Calculated properties

With rev-vdW-DF2, we obtain for solid Cu(hfac)2(C4H4N2) (C4H4N2 has SMILES c1cncnc1) (molecules joined by long bonds, space group I41cd, 8 formula units per primitive cell) a d_avg(Cu–O) of 1.982 Å, a d_avg(Cu–N) of 2.013 Å, a shortest intermolecular O···H distance of 2.33 Å, a shortest intermolecular F···C distance of 2.94 Å, an intermolecular d_min(F···F) of 2.65 Å and a shortest intermolecular Cu···N distance of 2.39 Å.